Simulation summary

Ba2N (11-20) (#166), film 11.8 angstroms in thickness | r²SCAN | average nearest-neighbour interatomic distance 2.542 Å | slab thickness between the outermost nuclei 10.38 Å | shortest interatomic contact 2.481 Å
ScInAlN3 (Imm2), (010) surface, 6.7 Å film | PBEsol | average nearest-neighbour interatomic distance 2.133 Å | slab thickness between the outermost nuclei 4.598 Å | shortest interatomic contact 2.055 Å
Mo2S3Se (Cm), sheet, 2 layers | PBE+D3(BJ) | average nearest-neighbour interatomic distance 2.420 Å | thickness between the outermost atoms 9.457 Å | mean interlayer spacing ⟨d⟩ 6.165 Å
Ta2NbGe3Si3 (0 0 1) (#5), film 13.4 angstroms in thickness | PBE | average nearest-neighbour interatomic distance 2.601 Å | slab thickness between the outermost nuclei 11.69 Å | shortest interatomic contact 2.533 Å
PtPdSi2 (1 0 0) (#31), film 7.1 angstroms in thickness | PBEsol | average nearest-neighbour interatomic distance 2.376 Å | slab thickness between the outermost nuclei 5.292 Å | shortest interatomic contact 2.340 Å
BiSbS3 (#8), 2D sheet, 2L | PBE+D3(BJ) | average nearest-neighbour interatomic distance 2.700 Å | thickness between the outermost atoms 15.71 Å | mean interlayer spacing ⟨d⟩ 9.149 Å
CaWO4 (0 0 1) (#88), film 5.8 angstroms in thickness | PBE | average nearest-neighbour interatomic distance 1.890 Å | slab thickness between the outermost nuclei 4.739 Å | shortest interatomic contact 1.778 Å
Ga3AlN3P (0 1 0) (#8), film 5.0 angstroms in thickness | r²SCAN | average nearest-neighbour interatomic distance 1.926 Å | slab thickness between the outermost nuclei 4.374 Å | shortest interatomic contact 1.825 Å
delafossite InCuO2 (10-10), film 5.8 angstroms in thickness | PBE | average nearest-neighbour interatomic distance 1.890 Å | slab thickness between the outermost nuclei 5.685 Å | shortest interatomic contact 1.761 Å
CdCl2-type MgCl2, 2D sheet, 2L | r²SCAN+D3(BJ) | average nearest-neighbour interatomic distance 2.492 Å | thickness between the outermost atoms 8.613 Å | mean interlayer spacing ⟨d⟩ 5.873 Å
ordered Ta0.5Nb0.5SeTe (#8), 2D sheet, 2L | PBE+D3(BJ) | average nearest-neighbour interatomic distance 2.650 Å | thickness between the outermost atoms 10.53 Å | mean interlayer spacing ⟨d⟩ 6.631 Å
Ni2GeSi (Pmn21), (100) surface, 8.4 Å film | PBEsol | average nearest-neighbour interatomic distance 2.273 Å | slab thickness between the outermost nuclei 6.809 Å | shortest interatomic contact 2.225 Å
PtInAl (1 1 0) (#216), film 11.0 angstroms in thickness | PBE | average nearest-neighbour interatomic distance 2.631 Å | slab thickness between the outermost nuclei 9.321 Å | shortest interatomic contact 2.531 Å
LiFe6Ge4 (0001) (#166), film 6.4 angstroms in thickness | PBEsol | average nearest-neighbour interatomic distance 2.468 Å | slab thickness between the outermost nuclei 5.125 Å | shortest interatomic contact 2.436 Å
Cu2Sb, thin film exposing the (001) face, ca. 12 Å thick, outermost antimony exchanged for arsenic | PBE | average nearest-neighbour interatomic distance 2.564 Å | thickness between the outermost atoms 9.466 Å | distance from a substituent to the closest unsubstituted atom of the slab 2.586 Å
MgTaN2, thin film exposing the (110) face, ~9 Å slab cut parallel to {100} of the cubic parent structure, with Cd occupying the outermost Mg sites | PBEsol | average nearest-neighbour interatomic distance 2.127 Å | thickness between the outermost atoms 8.165 Å | distance from a substituent to the closest unsubstituted atom of the slab 2.267 Å
ordered Hg0.25Zn0.75S (0 1 0) (#8), film 9.8 angstroms in thickness | PBE | average nearest-neighbour interatomic distance 2.343 Å | slab thickness between the outermost nuclei 8.488 Å | shortest interatomic contact 2.266 Å
alpha-PbO2-type GeO2 (Pbcn), (100) surface, 8.7 Å film | PBEsol | average nearest-neighbour interatomic distance 1.845 Å | slab thickness between the outermost nuclei 8.545 Å | shortest interatomic contact 1.786 Å
hexagonal close-packed Ni (0001), film 10.0 angstroms in thickness | PBEsol | average nearest-neighbour interatomic distance 2.432 Å | slab thickness between the outermost nuclei 7.974 Å | shortest interatomic contact 2.429 Å
ordered AgAl0.5Ga0.5AsI (1 0 0) (#5), film 6.1 angstroms in thickness | PBEsol | average nearest-neighbour interatomic distance 2.523 Å | slab thickness between the outermost nuclei 5.891 Å | shortest interatomic contact 2.371 Å
body-centered cubic W (1 1 0), film 8.9 angstroms in thickness | PBEsol | average nearest-neighbour interatomic distance 2.672 Å | slab thickness between the outermost nuclei 6.554 Å | shortest interatomic contact 2.672 Å
Cu2Sb-type MnAlGe (P4/nmm), (100) surface, 7.7 Å film | PBEsol | average nearest-neighbour interatomic distance 2.478 Å | slab thickness between the outermost nuclei 6.093 Å | shortest interatomic contact 2.441 Å
ordered GeS0.5Te0.5 (0 1 0) (#8), film 8.1 angstroms in thickness | PBE | average nearest-neighbour interatomic distance 2.527 Å | slab thickness between the outermost nuclei 6.377 Å | shortest interatomic contact 2.386 Å
RuCuAl4 (I422), (100) surface, 11.9 Å film | PBEsol | average nearest-neighbour interatomic distance 2.489 Å | slab thickness between the outermost nuclei 10.23 Å | shortest interatomic contact 2.436 Å
CsCl-type CoAl (1 1 0), film 12.0 angstroms in thickness | PBEsol | average nearest-neighbour interatomic distance 2.422 Å | slab thickness between the outermost nuclei 10.23 Å | shortest interatomic contact 2.378 Å
rhombohedral LaCoO3 (11-20), film 10.8 angstroms in thickness | PBEsol | average nearest-neighbour interatomic distance 1.973 Å | slab thickness between the outermost nuclei 10.09 Å | shortest interatomic contact 1.811 Å
TaTiRu2 (1 0 0) (#51), film 6.6 angstroms in thickness | PBEsol | average nearest-neighbour interatomic distance 2.609 Å | slab thickness between the outermost nuclei 4.458 Å | shortest interatomic contact 2.542 Å
orthorhombic ZnGeN2 (1 0 0) (#33), film 13.8 angstroms in thickness | PBE | average nearest-neighbour interatomic distance 1.879 Å | slab thickness between the outermost nuclei 12.21 Å | shortest interatomic contact 1.767 Å
LiI (1 1 0) (#225), film 6.4 angstroms in thickness | PBE | average nearest-neighbour interatomic distance 2.910 Å | slab thickness between the outermost nuclei 4.279 Å | shortest interatomic contact 2.806 Å
FeB-type ZrSi (1 0 0), film 10.4 angstroms in thickness | PBEsol | average nearest-neighbour interatomic distance 2.559 Å | slab thickness between the outermost nuclei 8.831 Å | shortest interatomic contact 2.427 Å
zinc blende ZnTe (1 1 0), film 6.5 angstroms in thickness | PBE | average nearest-neighbour interatomic distance 2.629 Å | slab thickness between the outermost nuclei 4.704 Å | shortest interatomic contact 2.614 Å
CoNiSi2 (0 1 0) (#26), film 11.5 angstroms in thickness | PBEsol | average nearest-neighbour interatomic distance 2.235 Å | slab thickness between the outermost nuclei 10.56 Å | shortest interatomic contact 2.189 Å